Within r2SCAN+D3(BJ)-ATM, PdRb₂H₆ [Fm3̄m] is found to have a static dielectric constant ε_0 of 5.2.